DFT results

compound  symmetry  case  theory  result
Cd2SSe  P3m1  -  PBE  lowest optical phonon at the zone centre (negative if imaginary) 35.71 cm⁻¹
Ni₃Cu₅  P2/m, #10  -0.75% equibiaxial strain in (010)  revPBE  energy relative to the unstrained cell 1.211 meV/atom; mean in-plane stress, positive in tension -2.231 GPa
Si₄C  C2/m, #12  pressure: 3 GPa  PET-OMAD-S (machine-learned potential)  volume 15.6 Å³/atom
Ti₂CdPb  Imma, #74  -  PBE  density 8.687 g/cm³; mean distance to the nearest neighbour 2.963 Å; lattice constant a 8.501 Å; lattice constant b 8.623 Å; lattice constant c 8.666 Å